monoclinic silver indium selenide [Pm, #6], ordered, space group Pm, 67% unlike pairs | hybrid DFT (HSE06) (remark: doubtful: it includes the strain energy of another functional's geometry) | energy relative to the R3m order -81.42 meV/atom
rhombohedral Pb7Se3Te4 [R-3m, #166], ordered, space group R-3m, 29% unlike pairs | hybrid DFT (HSE06) (remark: doubtful: it includes the strain energy of another functional's geometry) | energy relative to the R3m order -0.016 meV/atom
PbGe3Te4 [Cm] | DFT (r2SCAN) | energy relative to the R3m order -9.471 meV/atom
In2AsSb [F-43m] | DFT (r2SCAN) | energy relative to the R3m order 0.120 meV/atom
rhombohedral AlGa3N3P [R3m, #160], ordered, space group Cm, 50% unlike pairs | hybrid DFT (HSE06) (remark: doubtful: it includes the strain energy of another functional's geometry) | energy relative to the R3m order -0.009 meV/atom
BaCaSeTe [Cm] | hybrid DFT (HSE06) | energy relative to the R3m order 11.02 meV/atom